First-principles data

| crystal | space group | functional | result |
|---|---|---|---|
| Ag3TiTe4 | P-43m | r2SCAN+rVV10 | interband ε2 (3 eV) 6.3; interband ε2 (5 eV) 4.4 |
| YSc4Mg2 | Cmmm | r2SCAN | interband ε2 (0.5 eV) 79; interband ε2 (0.75 eV) 59; interband ε2 (1 eV) 34; interband ε2 (1.25 eV) 25; interband ε2 (1.5 eV) 20; interband ε2 (2 eV) 13 |
| NaAu2Ga4 | Pnma | r2SCAN | interband ε2 (3 eV) 13; interband ε2 (5 eV) 4.0 |
| YNi2RuGa4 | R-3m | r2SCAN | interband ε2 (0.5 eV) 22; interband ε2 (0.75 eV) 26; interband ε2 (1 eV) 34; interband ε2 (1.25 eV) 26; interband ε2 (1.5 eV) 24; interband ε2 (2 eV) 16 |